Ru at the Σ13 (510)[001] STGB in fcc Cu, one solute atom per 0.98 nm²
functional: r2SCAN meta-GGA
remark: not checked against measurements
free-surface segregation energy from a substitutional site in bulk Cu (negative if bound) (solute at its most stable site on either fracture surface): -0.04 eV